Simulation summary

formula & system & theory & remark & result \\
\hline
H-passivated Si(100)-2×1 (one H on every dimer atom) after an uptake of 3.4 HCl/nm² & recoil ejection of SiCl3 from the surface, kick along the outward normal to the group SiCl3 as a whole, which has 1 Si-Si bond to the surface and whose Si lies 1.19 Å below the highest atom, 1.18 nm² cell at 0 K & RPBE on r2SCAN geometries & the same calculation in r2SCAN missed its lab check on differences between elements' cohesive energies & frozen-atom removal energy (to take neutral SiCl3 far away with every atom frozen) 2.37 eV \\
alpha-cristobalite SiO$_{2}$ (101) (chlorine coverage: 4.9 atoms/nm²) & recoil ejection of O from the surface, kick along the outward normal to the O atom, which has 2 O-Si bonds to the surface and lies 1.87 Å below the highest atom, 1.63 nm² cell at 0 K & r2SCAN+rVV10 on r2SCAN geometries & not checked against measurements & frozen-atom removal energy (to take neutral O far away with every atom frozen) 9.45 eV \\